Simulation summary

| Compound | Method | Shortest bond from adsorbate Al to surface Ni [Å] | Shortest bond from adsorbate Al to surface Al [Å] | Shortest bond from adsorbate H to surface Ni [Å] | Shortest bond from adsorbate H to surface Al [Å] | Al-Cl bond length within the adsorbate [Å] | Longest Al-H bond length within the adsorbate [Å] |
|---|---|---|---|---|---|---|---|
| AlH₂Cl on the Al/Ni-terminated (110) surface of NiAl | rev-vdW-DF2 | 2.40 | 2.63 | 1.56 | 1.77 | 2.11 | 1.86 |